Simulation summary

When the reaction Ni(acac)2(g) + 4/3 Al(CH3)3(g) → Ni(s) + 4/3 Al(acac)(CH3)2(g) + 2/3 CH3C(CH2)OH(g) + 7/6 C2H4(g) + 1/3 CO2(g) (acac: acetylacetonate) is calculated with CCSD(T) with measured sublimation enthalpies, the reaction enthalpy at 298 K is -2.02 eV.

When the reaction Ru(acac)2(CO)2(g) + 25/3 O3(g) → Ru(s) + 12 CO2(g) + 7 H2O(g) (acac: acetylacetonate) is calculated with ωB97M-V with measured sublimation enthalpies (remark: this method missed its lab check), the reaction enthalpy at 298 K is -69.84 eV.

When the reaction WCl5(g) + 5/2 HCOOH(g) → W(s) + 5/2 CO2(g) + 5 HCl(g) is calculated with ωB97M-V with measured sublimation enthalpies (remark: this method missed its lab check), the reaction enthalpy at 298 K is -0.46 eV.

When the reaction Rh(CH2CHCH2)3(g) + 9/4 chd(g) → Rh(s) + 15/4 C6H6(g) + 21/4 H2(g) (chd: 1,3-cyclohexadiene) is calculated with CCSD(T) with measured sublimation enthalpies, the reaction enthalpy at 298 K is -1.68 eV.

When the reaction TiCl4(gas) + 8 SiH3Cl(gas) ⟶ TiSi2(solid) + 6 SiH2Cl2(gas) + 6 H2(gas) is calculated with CCSD(T) with measured sublimation enthalpies and rev-vdW-DF2's formation energy of the solid, the reaction enthalpy at 298 K is -1.51 eV.

When the reaction Co(iPr-amd)2(g) + 12 H2O2(g) → Co(s) + 12 CO2(g) + 4 HCN(g) + 27 H2(g) (iPr-amd: N,N'-diisopropylacetamidinate) is calculated with ωB97M(2) with measured sublimation enthalpies (remark: the same calculation in ωB97M-V missed its lab check), the reaction enthalpy at 298 K is -25.05 eV.

We ran ωB97M(2) with measured sublimation enthalpies and rev-vdW-DF2's formation energy of the solid on the reaction NiCp(NO)(g) + 2 Al(CH3)3(g) + H2(g) → NiAl(s) + AlCp(g) + CO(g) + 1/2 N2(g) + 5 CH4(g) (remark: the same calculation in ωB97M-V missed its lab check) and found that its reaction enthalpy at 298 K is -4.17 eV.

When the reaction Mo((CH3)3CN)2Cl2(g) + 3/2 CH3OH(g) → Mo(s) + 2 CH3C(CH3)NH(g) + 3/2 CO(g) + 2 CH4(g) + 2 HCl(g) is calculated with CCSD(T) with measured sublimation enthalpies, the reaction enthalpy at 298 K is 1.60 eV.

When the reaction Ir(CH2CHCH2)(CO)3(g) + 19/4 O2(g) → Ir(s) + 6 CO2(g) + 2 H2(g) + 1/2 H2O(g) is calculated with ωB97M(2) with measured sublimation enthalpies (remark: the same calculation in ωB97M-V missed its lab check), the reaction enthalpy at 298 K is -20.75 eV.

We ran ωB97M-V with measured sublimation enthalpies and rev-vdW-DF2's formation energy of the solid on the reaction Ni(EtCp)2(g) + 4 SiH2I2(g) → NiSi2(s) + 2 cyclo[C(CHCH3)CHCHCHCH](g) + 2 SiI4(g) + 5 H2(g) (remark: this method missed its lab check) and found that its reaction enthalpy at 298 K is 0.33 eV.

We ran CCSD(T) with measured sublimation enthalpies on the reaction Pt(CH3)2(CO)2(g) + HCOOH(g) → Pt(s) + CO2(g) + 2 CO(g) + 2 CH4(g) and found that its reaction enthalpy at 298 K is -1.57 eV.

When the overall reaction 5 MoO2Cl2(g) + 11 Si2Cl6(g) + 10 H2(g) ⟶ Mo5Si3(s) + 19 SiCl4(g) + 10 H2O(g) is calculated with CCSD(T) with measured sublimation enthalpies and rev-vdW-DF2's formation energy of the solid, the reaction enthalpy at 298 K is -16.37 eV.

When the reaction 1/2 [RuCl2(CO)3]2(g) + 7 AlH3(N(CH3)3)(g) → RuAl6(s) + AlHCl2(g) + 7 N(CH3)3(g) + 3 CO(g) + 10 H2(g) is calculated with ωB97M-V with measured sublimation enthalpies and rev-vdW-DF2's formation energy of the solid (remark: this method missed its lab check), the reaction enthalpy at 298 K is -1.02 eV.

We ran ωB97M(2) with measured sublimation enthalpies and rev-vdW-DF2's formation energy of the solid on Mo(N(CH3)2)4(gas) + 6 SiH2I2(gas) → MoSi2(solid) + 4 SiHI3(gas) + 4 CH3NCH2(gas) + 6 H2(gas) (remark: the same calculation in ωB97M-V missed its lab check) and found that its reaction enthalpy at 298 K is 0.52 eV.

When the reaction 1/2 [CoCl2]2(g) + 5/6 Si3H8(g) → CoSi2(s) + 1/2 SiCl4(g) + 10/3 H2(g) is calculated with ωB97M(2) with measured sublimation enthalpies and rev-vdW-DF2's formation energy of the solid (remark: the same calculation in ωB97M-V missed its lab check), the reaction enthalpy at 298 K is -3.78 eV.

We ran ωB97M-V with measured sublimation enthalpies on the reaction 1/2 [Cu(iPr-amd)]2(g) + 1/2 H2O2(g) → Cu(s) + CH3CH(CH3)NC(CH3)NC(CH3)CH3(g) + H2O(g) (iPr-amd: N,N'-diisopropylacetamidinate) (remark: this method missed its lab check) and found that its reaction enthalpy at 298 K is -1.30 eV.

We ran ωB97M(2) with measured sublimation enthalpies and rev-vdW-DF2's formation energy of the solid on the reaction 5 TiCpCl3(g) + 24 SiH2Cl2(g) → Ti5Si3(s) + 5 CpH(g) + 21 SiHCl3(g) + 11 H2(g) (remark: the same calculation in ωB97M-V missed its lab check) and found that its reaction enthalpy at 298 K is 3.09 eV.

When the reaction 2 Ni(Me-amd)2(g) + 11/2 [AlH(CH3)2]2(g) → Ni2Al3(s) + 2 Al(Me-amd)(CH3)2(g) + 6 Al(CH3)3(g) + 2 CH3NC(CH3)NCH2(g) + 13/2 H2(g) (Me-amd: N,N'-dimethylacetamidinate) is calculated with CCSD(T) with measured sublimation enthalpies and rev-vdW-DF2's formation energy of the solid, the reaction enthalpy at 298 K is -1.54 eV.